Simulation summary

According to r²SCAN+rVV10, SrHf4Se8 (#166) has a mean net atomic charge of Sr from Bader analysis of 1.52 e, a mean net atomic charge of Hf from Bader analysis of 1.98 e and a mean net atomic charge of Se from Bader analysis of -1.18 e.